Computed values

formula & space group & system & method & remark & result \\
\hline
NiTaO4 & I41md & - & r²SCAN+DMFT at 600 K with no U on the anions & as a metal, which may be false & ratio of DMFT to DFT optical spectral weight up to 0.5 eV 32 %; daylight transmittance of a 10 nm film of the metal from dynamical mean-field theory 63 %; solar absorptance α_s of a planar surface (DMFT) 74.7 %; absorption coefficient at a wavelength of 5000 nm from dynamical mean-field theory 3.3 per μm; DMFT reflectance at 5000 nm 39 %; calculated paramagnetic-state gap in the dynamical mean-field theory calculation of optical properties 0.0 eV \\
ZrNi4Pt & F-43m & - & DFT (r2SCAN) & - & formation energy -0.5 eV atom⁻¹ \\
YZrGa3 & Cmcm & - & DFT (r2SCAN) & - & D_calc 6.43 g/cm3; E_compound − E_competing phases 28 meV/atom; E_coh 4.39 eV atom⁻¹; Fermi-level density of states 0.39 per eV per atom \\
CaGdO2 & R-3m & - & DFT (r2SCAN) & - & formation energy -3.1 eV atom⁻¹ \\
YIr3B2 & P6/mmm & - & DFT (r2SCAN) & - & D_calc 14.23 g/cm3; E_compound − E_competing phases 13 meV/atom; E_coh 7.07 eV atom⁻¹; Fermi-level density of states 0.28 per eV per atom \\
NdTeF & P4/nmm & - & hybrid DFT (HSE06) & 4f levels left out & calculated E_g^dir 1.09 eV \\
ZrNbC2 & R-3m & spin-orbit: if heavy & anisotropic Eliashberg theory in r²SCAN & - & r2SCAN superconducting critical temperature from the anisotropic Eliashberg equations with any spin–orbit coupling (SOC) correction applied 6.9 K \\
Mg5Te4S & I-4 & temperature: 300 & Boltzmann equation in PET-MAD, on a structure that the potential relaxed and DFT didn't & - & ratio of coherences' conductivity κ_C to total lattice thermal conductivity at 300 K (Boltzmann equation, machine-learned force field) 1.00 %; fraction of the scattering of heat-carrying phonons arising from four-phonon (4ph) processes at 300 K in a Boltzmann transport calculation with a machine learning interatomic potential (MLIP) 15.0 %; Λ at κ_cum/κ_L = 0.5 (MLP-based phonon BTE, 300 K) 214.5 nm; phonon thermal conductivity along a at 300 K from the BTE with MLIP force constants 9.94 W/(m K); phononic thermal conductivity κ_ph parallel to the crystallographic b axis at 300 K from the BTE with a machine learning potential (MLP) 9.94 W/(m K); c-axis κ_lat at 300 K from Boltzmann transport with a machine-learned force field 8.95 W/(m K) \\
NaNbO(P2O7) & P21/c & - & DFT (r2SCAN) & - & ε_s 7 \\
M'-YTaO4 & P2/c & - & Meep, on r²SCAN with the gap of HSE06 & - & WGP extinction ratio at 193 nm 7.2 dB; wire-grid transmittance T at λ = 193 nm 37 % \\
Sr2LaFe2O7 & Cmme & - & DFT (r2SCAN) & - & mean atomic volume 13 Å³ per atom \\
AgHgS(112) & C2/m & - & DFT (r2SCAN) & perhaps lowered by a distortion & specific surface energy 0.3 J/m2 \\